wolframite-type iron tungstate, start: r²SCAN+U | G0W0 from r²SCAN+U with spin-orbit coupling | G0W0(r2SCAN+U) quasiparticle gap including SOC 1.63 eV | conduction-band-edge exchange splitting ΔEex (G₀W₀/r²SCAN+U, with SOC) 0.00 eV